Calculated properties

PBEsol (partly with r2SCAN force constants) + T-matrix gives Se on N's site in wurtzite AlN in P63mc (charge -1) (remark: not checked against measurements; the defect's scattering is probably a little low; a charged defect's resonance can depend on the cell's size) a lowest resonant phonon-scattering frequency (sharp or broad, from the scattering phase shifts) of 4.0 THz. hybrid DFT (HSE06) predicts that an O vacancy near the interface of Al2O3 on Si(001) (0.5 Å into the amorphous Al2O3 from interface 2, the lower (001) face of Si against Al2O3, at a site bonded to 1 Al + 1 Si) (remark: one site in one model; one charge is only metastable; includes a wider rearrangement of the stack; not converged with the cell's size; a lower structure may be missing; this method missed its lab check; includes rebonding) has a mass-weighted displacement ΔQ between the charge states (+2/0) of 19.5 amu^½ Å. hybrid DFT (HSE06) predicts that the Ca-Ta pair (Ca_Hf–Ta_Hf) in baddeleyite-type HfO2 (most stable geometry for each charge state) (remark: the pair may not be bound; the supercell may bias an open shell's anisotropy; not checked against measurements) has a transition level above the valence band top at a hydrostatic volume change of +1.5% (-2/-3) of 5.575 eV, a transition level above the valence band top at -2% biaxial strain in the (001) plane (-2/-3) of 5.789 eV, a transition level above the valence band top at +2% biaxial strain in the (001) plane (-2/-3) of 5.500 eV, a transition level above the valence band top at -1% strain under uniaxial stress along [100] (-2/-3) of 5.701 eV and a transition level above the valence band top at +1% strain under uniaxial stress along [100] (-2/-3) of 5.591 eV. DD-PBE0 on HSE06 geometries gives N on As's site next to O on As's site in zinc-blende GaAs in F-43m (charge 0, spin 1/2, about Cs symmetry, nucleus: Ga with 1 N at 2.07 Å and 2 As at 2.55 Å, with the most spin) (remark: this charge is never the stable one; the isotropic part lacks core polarization) an isotropic ⁶⁹Ga hyperfine coupling a of 2100 MHz and an axial ⁶⁹Ga hyperfine coupling b (A∥ = a + 2b) of 62.6 MHz. r2SCAN on r2SCAN+rVV10 geometries gives a surface O atom (bonded to H and Si, and to Al of the adsorbate; 0.2 Å above the adsorbate-free surface's top heavy atom) beside intact adsorbed Al(tBu)3 on hydroxylated α-cristobalite SiO2(101) (single silanols, 4.9 OH/nm²) (adsorption density 0.61 nm⁻²) a Bader charge of O (ground state) of -1.54 e and a Bader charge of O (with the core hole, counting its charge) of -0.94 e. rev-vdW-DF2 gives HCO adsorbed on Ru(0001) precovered with 9.8 O per nm² (1.02 nm² cell) a net Bader charge on the adsorbate of -0.35 e, a work function change on adsorption of -0.15 eV and a highest harmonic wavenumber of the adsorbate of 2917 cm-1. HISS gives the N-H pair (N_O–H_i) in bixbyite In2O3 (overall spin moment 1 μB when the defect charge is +3, 0 μB when it is +2, metastable arrangement when it is +3) (remark: it has rearranged away from the named sites; one charge is never the lowest (negative U); the pair isn't bound at some charges; such values missed their lab check) a vertical emission energy if radiative (electron capture at charge +3) of 0.93 eV. DFT (r2SCAN) predicts that an O atom (bonded to 2 Ga and 1 Zn; 3.43 Å from the defect) at an O vacancy (charge +2; the missing O was bonded to 1 In, 1 Ga and 2 Zn; nearest metals Ga at 1.9 Å, Zn at 2.3 Å, Zn at 2.3 Å, In at 2.8 Å and Zn at 3.4 Å) in a-InGaZnO (In:Ga:Zn = 1:3:2) (remark: not checked against measurements; a learned potential made the glass; without the cell's charged background, about 0.2 eV higher per unit of positive charge; with the core hole its sign may differ) has an initial-state O 1s binding-energy shift (relative to its element's mean in the defect-free film) of 0.32 eV and an initial-state O 1s binding-energy shift (relative to the same atom without the defect) of 0.08 eV. rev-vdW-DF2 gives H adsorbed on Mo(100) (1.3 hydrogen atoms per square nanometre, energetically most favourable site) a height of H above the clean surface's top atoms of 1.44 Å, a distance from H to the nearest Mo of 1.92 Å and a Bader charge of H of -0.43 e. harmonic transition-state theory on rev-vdW-DF2 predicts that the loss of one O atom from adsorbed CHCHCCHO to the Ir(100) surface, leaving CHCHCCH* and O* (remark: this method missed its lab check on barriers; the barrier may be too low, as DFT didn't follow the whole path) has a log10 of the forward rate constant in s⁻¹ (200 °C) of 1.9, a log10 of the forward rate constant in s⁻¹ (300 °C) of 3.9, a log10 of the forward rate constant in s⁻¹ (400 °C) of 5.3 and a log10 of the backward rate constant in s⁻¹ (300 °C, per site at unit coverages) of 3.1. r2SCAN ΔSCF on HSE06 geometries gives an O atom (bonded to 2 Si at 1.62 to 1.63 Å with an angle of 146°; 4.3 Å from the defect's centre; 3.6 Å into the amorphous SiO2 from the interface) at an O vacancy (charge +2; 6.2 Å into the amorphous SiO2 from the interface) in a stack of monoclinic HfO2(001) on amorphous SiO2 (remark: atoms' shifts narrowly missed their lab check; one small model of the interface; includes a wider rearrangement of the stack; atoms move off their sites; not converged with the cell's size) a core-level O 1s binding-energy shift (relative to the same atom without the defect) of 0.70 eV. ωB97X-D3(BJ) gives the transition state of the gas-phase protolysis WH(CH3O)Cp2 + CH3OH → W(CH3O)2Cp2 + H2 (singlet PES) a H-H distance (forming bond) of 1.04 Å and a H-H Mayer bond order (forming bond) of 0.42. RPBE//rev-vdW-DF2 gives SiH2I2 adsorbed on Si-terminated CoSi2(111) precovered with 6.3 CH2CHCH2 per nm² (1.12 nm² cell) (remark: the same calculation in rev-vdW-DF2 missed its lab check on clean surfaces; the surface itself rearranges; the search may have missed a lower arrangement of the layer) an adsorption energy (negative if bound) of 0.35 eV and a change in adsorption energy from the clean surface (positive if weaker) of 0.11 eV. HSE06 on r2SCAN+rVV10 geometries gives Si-substituted Hf0.75Zr0.25O2 with the tetragonal P42/nmc structure and an Si cation fraction of 6.25% (fully relaxed, single Hf23Zr7Si2O64 SQS) (remark: not checked against measurements; the tetragonal cell is distorted, and is tetragonal only on average) a highest filled level relative to the polar Pca21 phase's (aligned at the anions) of -0.07 eV and a lowest empty level relative to the polar Pca21 phase's (aligned at the anions) of 0.04 eV. rev-vdW-DF2 gives Al(N(CH3)2)3 adsorbed on Al-terminated θ-CuAl2(001) precovered with 3.8 N(CH3)2 per nm² (lateral cell area: 1.83 nm²) (remark: the surface itself rearranges; the layer rearranges into a higher form than its reference, and a lower one may exist) a work function change on adsorption of 0.25 eV and a highest harmonic wavenumber of the adsorbate of 3058 cm-1. rev-vdW-DF2 predicts that the band of the antisymmetric Rh-O stretch of O bonded to C and three Rh (mixed with the skeletal bend at Rh bonded to O and 9 Rh; 2 modes per cell) at the reacting site before the step OMe* → O* + CH3* (earlier: OMe is adsorbed alone) on clean Rh(111) (A_cell = 1.0 nm²) (remark: such values missed their lab check in r2SCAN+rVV10) has a harmonic wavenumber (intensity-weighted mean) of 321 cm-1.